Computed values

MS-PBEl gives a neutral H interstitial in HCrO2 (space group Cc) (32-atom cell) (remark: doubtful) a net magnetic moment of the simulation cell (spin only) of 0.421 Bohr magnetons and a maximum site-projected spin moment of 3.109 Bohr magnetons.
r²SCAN+rVV10 gives the Va_Ni^× defect in Sc2MnNiO6 (space group P21/c) (40 atoms/cell) (remark: not the ground state) a net magnetic moment of the simulation cell (spin only) of 16 Bohr magnetons and a maximum site-projected spin moment of 2.726 Bohr magnetons.
r2SCAN predicts that the Pd_Ta defect in double perovskite strontium aluminum tantalate (space group Fm-3m) (site fraction 1/4) (remark: doubtful: the moment doesn't fit the electron count, so bands are partly filled on this k-mesh) has a net magnetic moment of the simulation cell (spin only) of 0.752 Bohr magnetons and a maximum site-projected spin moment of 0.113 Bohr magnetons.
PBEsol gives the S_Cl defect in Fr2SiCl6 (space group Fm-3m) (site fraction 1/24) (remark: doubtful: the cell isn't fully relaxed) a net magnetic moment of the simulation cell (spin only) of 1 Bohr magnetons and a maximum site-projected spin moment of 0.490 Bohr magnetons.
mBEEF gives a neutral Mn vacancy in Nb2Mn3Ge (space group R-3m) (24-atom cell) (remark: doubtful) a net magnetic moment of the simulation cell (spin only) of 19.2 Bohr magnetons.
PBEsol+SOC predicts that the Rh_Si defect in tetragonal silicon disulfide (space group I-42d) (site fraction 1/8) has a net magnetic moment of the simulation cell (spin only) of 0.995 Bohr magnetons, a maximum site-projected spin moment of 0.402 Bohr magnetons and a largest orbital moment magnitude on any atom of 0.002 Bohr magnetons.
r2SCAN gives the N_O defect (next to 1 Lu and 2 Ta) in LuTaO4 (lutetium tantalate) (space group C2/m) (site fraction 1/24) a net magnetic moment of the simulation cell (spin only) of 1 Bohr magnetons and a maximum site-projected spin moment of 0.646 Bohr magnetons.
r2SCAN gives vanadium substituting for silver in AgAlO2 (silver aluminum oxide) (space group Pna21) (site fraction 1/8) (remark: doubtful: the moment doesn't fit the electron count, so bands are partly filled on this k-mesh) a net magnetic moment of the simulation cell (spin only) of 2.993 Bohr magnetons and a maximum site-projected spin moment of 2.369 Bohr magnetons.